Computed values

transition-state theory on rev-vdW-DF2//r2SCAN+rVV10 (no better than guessing on published processes) predicts that the initial uptake of dichlorobis(cyclopentadienyl)hafnium after the inhibitor acetylacetone (enol) (100 Pa; a full layer wherever it stays) on bare Ru(0001) as against amorphous HfO2 with 6.7 × 10¹⁴ OH/cm² (precursor at 10 Pa) (remark: this method missed its lab check on sticking probabilities; first steps on ideal surfaces, not a film's selectivity; one patch of a glass that a learned potential made; the limits are for a further step that takes 1 s or no time; this approach missed its lab check on selectivity; uptake on HfO2 is rough; uptake on Ru(0001) is rough) has a lower estimate of log10 of the relative uptake rate, Ru(0001) vs. HfO2, at T = 150 °C of 15.9, a lower estimate of log10 of the relative uptake rate, Ru(0001) vs. HfO2, at T = 250 °C of 12.3, an upper limit of log10 of the uptake rate on Ru(0001) over that on HfO2 at 150 °C of 17.3 and an upper limit of log10 of the uptake rate on Ru(0001) over that on HfO2 at 250 °C of 13.6.